formula, system, theory, remark, formation energy [eV per atom]
HfTeS₂, two-dimensional (2D) nanosheet, r2SCAN meta-GGA, doubtful: it includes the strain energy of another functional's geometry, -1.2